According to HSE06, near-interface V_Al, Si3N4 on the polar faces of Al0.25Ga0.75N (5.8 Å from interface 1 toward the Al0.25Ga0.75N bulk, metal-polar (0001) Al0.25Ga0.75N/Si3N4 boundary, bonds to 4 N) (remark: one site in one model; a broken-symmetry spin state; this method missed its lab check) has an isotropic N-14 hyperfine coupling of the atom with the most spin (charge state +1) of 15.1 MHz.

According to HSE06, a dangling bond on a Ga atom bonded to three N, with S added, near the interface of Si3N4 on the polar orientations of GaN (Ga-face GaN(0001)/Si3N4, interface no. 1, 0.6 Å on the GaN side) (remark: one site in one model; the passivant also bonds to other atoms; its rebonding leaves an atom further out short of a bond; this method missed its lab check) has an isotropic N-14 hyperfine coupling of the atom with the most spin (charge state +2) of 26.6 MHz.

According to HSE06, N on O's site near the interface of monoclinic HfO2(001) on amorphous SiO2 (at a depth of 0.5 Å inside the monoclinic HfO2, measured from interface 2, bonded to 2 Hf and 1 Si) (remark: one site in one model; this method missed its lab check) has an isotropic N-14 hyperfine coupling of the atom with the most spin (charge state 0) of 23.7 MHz.

At the HSE06 level, V_O–N complex near the a-Al2O3/a-InGaZn4O7 interface (6.4 Å into the a-InGaZn4O7 from interface 1) (remark: one site in one model; this method missed its lab check) shows an isotropic N-14 hyperfine coupling of the atom with the most spin (charge state +4) of 51.7 MHz.

At the HSE06 level, B on Si's site near the interface of SiO2 on Si3N4 (0.8 Å into the amorphous SiO2 from interface 2, at a site bonded to 1 N + 3 O) (remark: one site in one model; this method missed its lab check) shows an isotropic N-14 hyperfine coupling of the atom with the most spin (charge state 0) of 26.7 MHz.

At the HSE06 level, a V_O–2F complex near the SiO2/GaN(1-100) interface (0.7 Å into the a-SiO2 from interface 1) (remark: one site in one model; this method missed its lab check) shows an isotropic N-14 hyperfine coupling of the atom with the most spin (charge state +1) of 39.6 MHz.

According to HSE06, N on O's site near the interface of amorphous SiO2 on amorphous InGaZnO4 (3.0 Å into the amorphous InGaZnO4 from interface 1, at a site bonded to 1 Ga + 1 In + 2 Zn) (remark: one site in one model; this method missed its lab check) has an isotropic N-14 hyperfine coupling of the atom with the most spin (charge state +2) of 36.7 MHz.

According to HSE06, an Al-vacancy defect near the interface of pseudomorphically strained Al0.25Ga0.75N on GaN(0001) (depth 4.2 Å in Al0.25Ga0.75N from interface 1, GaN Ga-face (0001) contacting Al0.25Ga0.75N, bonded to 4 N) (remark: one site in one model; this method missed its lab check) has an isotropic N-14 hyperfine coupling of the atom with the most spin (charge state -2) of 37.8 MHz.

At the HSE06 level, aluminum vacancy (V_Al) in the vicinity of the Al2O3/Al0.25Ga0.75N(0001) interface (0.8-Å depth in Al0.25Ga0.75N relative to interface 1, (0001) (Ga-polar) Al0.25Ga0.75N face adjoining Al2O3, bonded to 3 N plus 1 O atoms) (remark: one site in one model; the defect moves or rebonds away from this site; this method missed its lab check) shows an isotropic N-14 hyperfine coupling of the atom with the most spin (charge state +4) of 28.3 MHz.

At the HSE06 level, an O vacancy with 2 N in place of 2 O beside it near the interface of orthorhombic Hf0.5Zr0.5O2(100) on amorphous Al2O3 (0.0 Å into the a-Al2O3 from interface 1) (remark: one site in one model; involves a charge at which two N have bonded as N2 or its anion; this method missed its lab check) shows an isotropic N-14 hyperfine coupling of the atom with the most spin (charge state +5) of 16.6 MHz.

At the HSE06 level, a gallium vacancy near the interface of SiO2 with the two polar faces of Al0.25Ga0.75N (0.8 Å into the Al0.25Ga0.75N from interface 1, the metal face, (0001), of Al0.25Ga0.75N against SiO2, at a site bonded to 3 N + 1 O) (remark: one site in one model; the defect moves or rebonds away from this site; this method missed its lab check) shows an isotropic N-14 hyperfine coupling of the atom with the most spin (charge state +4) of 34.1 MHz.